First-principles data

NpRh2Ge2 (#139); DFT-HSE06; calculated bandgap energy 0.00 eV
NiAsS (Pca21); BEEF-vdW; calculated bandgap energy 0.00 eV
Cd2MgZn3S6 (#6); B3PW91; calculated bandgap energy 3.16 eV
(0001) Ba3RhC3N3 surface (#176), 5.7 Å thick layer; HISS; calculated bandgap energy 0.52 eV
Nb2MnPd (#123); DFT-HSE06; calculated bandgap energy 0.00 eV
MgTiO3 (P-1); DFT-HSE06; calculated bandgap energy 5.33 eV; vs measured: MgTiO3 (geikielite, R-3): band gap = 3.7 eV
platinum, film, in (10-10) orientation,, with a thickness of about 10 Å; WC; calculated bandgap energy 0.00 eV
HfZr2N (Immm); DFT-PBEsol; calculated bandgap energy 0.00 eV